Simulation summary

At the r2SCAN+rVV10 level, bulk anatase (I41/amd) TiO2 (remark: not checked against measurements; these methods wrongly put other TiO2 phases below rutile) shows an energy above the bulk P42/mnm rutile phase of -4.3 meV per cation.